With HSE06 ΔSCF on r2SCAN geometries, we obtain for a Ga atom (with a share of the trapped electrons; neighbours O at 1.94, 1.97 and 2.03 Å; nearest metal In at 2.80 Å; 4.64 Å from the defect) at interstitial H (charge -1; as a hydroxyl; nearest metals Zn at 2.4 Å, Zn at 2.5 Å, In at 2.6 Å, Ga at 2.9 Å and Ga at 3.3 Å) in amorphous In-Ga-Zn-O (In:Ga:Zn = 2:3:1) (remark: not checked against measurements; a learned potential made the glass; metals trap two of the electrons, and in HSE06 such forms are almost never as stable as charge +1; includes a lasting rearrangement of the glass; without the cell's charged background, about 0.2 eV higher per unit of positive charge) a gallium 2p core-level binding energy minus its mean value in the film without defects of 0.13 eV.

With r2SCAN ΔSCF, we obtain for the (Cd(Ga) + Te(P)) complex in zinc-blende GaP (charge 0, atom: Ga with 3 P at 2.33 to 2.34 Å and 1 Te at 2.60 Å, 2.6 Å from the defect) (remark: such values missed their lab check, which had only other elements; one k-point can split like atoms by about 0.3 eV) a Ga 2p core-level binding energy shift from the defect-free crystal of 0.23 eV, an initial-state term of ΔEB(Ga 2p) (defective minus perfect crystal) of 0.25 eV and a screening contribution to the Ga 2p binding-energy shift with respect to the pristine crystal of -0.02 eV.

Calculations on a Ga atom (neighbours O at 1.84, 1.84, 1.85 and 1.86 Å; nearest metal Zn at 3.02 Å; 2.39 Å from the defect) at interstitial H (charge +1; as a hydroxyl; nearest metals Ga at 2.4 Å, Zn at 2.5 Å, Ga at 3.1 Å, Ga at 3.2 Å and Ga at 3.3 Å) in amorphous In-Ga-Zn-O (In:Ga:Zn = 1:4:1) with HSE06 ΔSCF on r2SCAN geometries (remark: not checked against measurements; a learned potential made the glass; includes a lasting rearrangement of the glass; without the cell's charged background, about 0.2 eV higher per unit of positive charge) yield a gallium 2p core-level binding energy minus its mean value in the film without defects of 0.56 eV.

Calculations on a Ga atom (neighbours O at 1.82, 1.90, 1.98 and 2.25 Å; H at 1.67 Å; nearest metal Zn at 2.87 Å; 1.67 Å from the defect) at an O vacancy holding two H (charge 0; as two H on metals; the missing O was bonded to 2 Ga and 1 Zn; nearest metals Ga at 1.8 Å, Zn at 2.0 Å, Zn at 3.0 Å, Zn at 3.1 Å and Ga at 3.2 Å) in amorphous Ga-Zn oxide (Ga:Zn = 1:1) with r2SCAN ΔSCF (remark: not checked against measurements; a learned potential made the glass; includes a lasting rearrangement of the glass) yield a gallium 2p core-level binding energy minus its mean value in the film without defects of 0.37 eV.

Calculations on the (Cl(O) + Ga(Zr)) complex in baddeleyite (ZrO2) (charge 0, on the O site with 3 Zr at 2.05 to 2.16 Å, atom: Ga with 5 O at 1.89 to 2.10 Å and 1 Cl at 2.31 Å, part of the defect) with r2SCAN ΔSCF (remark: such values missed their lab check, which had only other elements) yield a Ga 2p XPS chemical shift vs. Ga on the Zr site (q = -1) of 0.24 eV, an initial-state component of the Ga 2p XPS chemical shift, referenced to gallium substituting for zirconium in the -1 charge state of 0.31 eV and a Ga 2p XPS shift due to final-state effects (referenced to gallium substituting for zirconium in the -1 charge state) of -0.07 eV.

With HSE06 ΔSCF on r2SCAN geometries, we obtain for the (V(Sb) + H(i)) complex in zinc-blende GaSb (#216) (charge +2, atom: Ga with 1 H at 1.59 Å and 3 Sb at 2.66 Å, 1.6 Å from the defect) (remark: such values missed their lab check, which had only other elements; one k-point can split like atoms by about 0.3 eV) a Ga 2p core-level binding energy shift from the defect-free crystal of 0.22 eV.

With PBEsol ΔSCF on HSE06 geometries, we obtain for a Ga atom (bonded to 4 N at 1.90 to 1.96 Å; 4.0 Å from the defect's centre; 3.5 Å into the GaN from the interface at the Ga face (0001) of GaN) at interstitial H (charge -1; 0.1 Å into the amorphous Al2O3 from the interface at the Ga face (0001) of GaN) in a stack of Al2O3 on (0001) GaN (remark: atoms' shifts narrowly missed their lab check; one small model of the interface; the glass has partly ordered) a XPS binding-energy shift of Ga 2p from the same atom's defect-free value of -0.53 eV, an initial-state Ga 2p binding energy shift relative to the same atom in the defect-free structure of -0.51 eV and a Ga 2p ΔBE, final-state part (with defect minus without, same atom) of -0.02 eV.

With LAK ΔSCF on r2SCAN geometries, we obtain for a Ga atom (with a share of the trapped electrons; neighbours O at 1.89, 1.91 and 1.92 Å; nearest metal Zn at 2.45 Å; 3.36 Å from the defect) at interstitial H (charge -1; as a hydroxyl; nearest metals Zn at 2.5 Å, Zn at 2.6 Å, Ga at 2.7 Å, In at 2.9 Å and Zn at 3.0 Å) in amorphous In-Ga-Zn-O (In:Ga:Zn = 1:1:2) (remark: not checked against measurements; a learned potential made the glass; metals trap two of the electrons, and in HSE06 such forms are almost never as stable as charge +1; includes a lasting rearrangement of the glass; without the cell's charged background, about 0.2 eV higher per unit of positive charge) a gallium 2p core-level binding energy minus its mean value in the film without defects of -0.64 eV.